Simulation summary

clean Cu(111), surface Cu atom (bonded to 9 Cu, and to 2 O and Ru of the adsorbate; 0.2 Å below the adsorbate-free surface's top heavy atom) beside the adsorbed product of the step RuO4 → RuO3* + O*, adsorbed at an areal density of 1.14/nm² by r2SCAN on r2SCAN+rVV10 geometries (remark: the product may have lower forms) → atoms-in-molecules (AIM) charge on Cu in the ground state 0.23 e, Bader charge of Cu with the core hole (hole charge included) 0.73 e